GGA-PBEsol gives an InAg4Au(11-20) slab in P3m1 (8.9 Å slab) a surface energy of 0.89 J/m².

r2SCAN+rVV10 predicts that an ordered In0.2Ga0.8As(100) slab in I-4m2 (8.1 Å slab) has a surface energy of 0.80 J/m².

HSE predicts that a Ru2TaGe(100) slab in I4/mmm (10.3 Å slab) (remark: doubtful: it includes the strain energy of another functional's geometry) has a surface energy of 2.62 J/m².

PET-MAD-S 1.6 (machine-learned potential) predicts that the (11-20) surface of Pd2CuIn in P3m1 (5.8 Å film) has a surface energy of 1.02 J/m².